{"compound": "In adatom on a free-standing 1H-WSe2 monolayer with a V_Se2 column vacancy (top and bottom Se of the same column missing)", "method": "rev-vdW-DF2 on r2SCAN+rVV10 geometries", "remark": "the same calculation in r2SCAN+rVV10 missed its lab check", "most favorable site energy, adatom on the perfect sheet as reference [eV]": -1.15}